Computed values

formula	system	method	remark	Hill bulk modulus [GPa]	Hill shear modulus [GPa]
polar orthorhombic (Pca21) Hf0.5Zr0.5O2 with Gd on 6.25% of the cation sites, Ge on 3.12% of the cation sites and compensating vacancies on 1.56% of the O sites	stress-free, one quasi-random Zr15Hf14Gd2GeO63 cell	GGA-PBEsol	not checked against measurements	191	86
Sc,H-codoped polar orthorhombic HfO2 (Pca2₁) with Sc on 6.25% of cation sites and H on 3.12% of anion sites	zero pressure, one Hf30Sc2O62H2 SQS	HSE06	not checked against measurements	215	114
Hf0.5Zr0.5O2:(Ba,W) in the polar Pca2₁ phase, on 6.25% and 6.25% of cation sites respectively	zero pressure, one Hf14Zr14Ba2W2O64 SQS	LDA	not checked against measurements; uncertain, as one strain is very soft	205	94
tetragonal Hf0.5Zr0.5O2:Y,P (P42/nmc, 6.25% Y and 6.25% P relative to all cations)	zero pressure, one Hf14Zr14Y2P2O64 SQS	r²SCAN+rVV10	not checked against measurements; the tetragonal cell is distorted, and is tetragonal only on average	197	40
polar orthorhombic (Pca21) HfO2 with Y on 6.25% of the cation sites and V on 6.25% of the cation sites	stress-free, one quasi-random Hf28Y2V2O64 cell	r²SCAN+rVV10	not checked against measurements	188	94
Hf0.5Zr0.5O2:(Sc,P) in the polar Pca2₁ phase, on 9.38% and 9.38% of cation sites respectively	zero pressure, one Hf13Zr13Sc3P3O64 SQS	HSE06	not checked against measurements	171	69
ZrO2:(Y,Mo) in the polar Pca2₁ phase, on 6.25% and 3.12% of cation sites respectively	zero pressure, one Zr29Y2MoO64 SQS	LDA	not checked against measurements	214	105
monoclinic (P21/c) Hf0.5Zr0.5O2 with La on 12.5% of the cation sites, Ti on 6.25% of the cation sites and compensating vacancies on 3.12% of the O sites	stress-free, one quasi-random Hf13Zr13La4Ti2O62 cell	r²SCAN+rVV10	not checked against measurements	183	80